Task: estimate the r2SCAN+rVV10 result for a Si DB (back bonds: 2 Ge, 1 Si) near the HfO2/SiO2/Si0.75Ge0.25(001) interface (Si0.75Ge0.25 pseudomorphic to Si) (0.6 Å into the Si0.75Ge0.25 from interface 4, the lower (001) face of Si0.75Ge0.25 against SiO2, total charge 0, reaction: Si-H + NH3 → Si-NH2 + H2) (remark: one path at one site in one model; the bonds that change differ from those named; an end point may not be fully relaxed; more than one step, with one saddle converged; not checked against measurements).
Answer: energy of the transition state relative to the neutral passivated site alone and NH3 in the gas 1.32 eV